Calculated properties

monolayer SnSe2 on a polar monolayer of α-In2Se3-type In2S3, 1×1 on 1×1 cells, the polar layer strained to fit, the polar layer's dipole away from SnSe2, which lies on its sixfold side | rev-vdW-DF2 (remark: not checked against measurements) | interlayer binding energy 17.69 meV/Å² | interlayer spacing d (between the facing atomic planes) 2.900 angstrom | step in the planar-averaged electrostatic potential, upper vacuum minus lower -1.352 V